First-principles data

Compound  Space group  Theory  Atomisation energy per atom [eV/atom]
paraelectric cesium dihydrogen phosphate  -  r2SCAN+rVV10  4.55
ordered GaSn0.5Ge0.5S3  Fdd2  r2SCAN  3.64
barium zinc fluoride  Cmc21  r2SCAN  4.58
KB3O5  P21/c  r2SCAN+rVV10  6.40